compound; space group; method; net magnetization [Bohr magnetons per atom]
α-PbO2-type CaCl2; -; HSE06; 0.00
ZnSnSe2; #160; r2SCAN+rVV10; 0.00
Cs2LiVCl6; #225; r2SCAN+rVV10; 0.00
YGa3; #221; r2SCAN+rVV10; 0.00
ZnGaSiAs3; #8; r2SCAN+rVV10; 0.00
HgZn3S4; #121; r2SCAN; 0.00
BaCaH3; #221; r2SCAN; 0.00
RbBiTi2O6; #99; PBEsol; 0.00
RuIrBe2; #225; r2SCAN; 0.00
MgIn2; #164; r2SCAN; 0.00
Sr3H3I2Br; #25; r2SCAN+rVV10; 0.00
TaBeB; #194; r2SCAN; 0.00
LiAgI2; Pna21; r2SCAN+rVV10; 0.00
La2NiGeP; #194; PBEsol; 0.00
zinc-blende ZnSe; #216; r2SCAN; 0.00
Li7TlSe2; #139; PBE; 0.00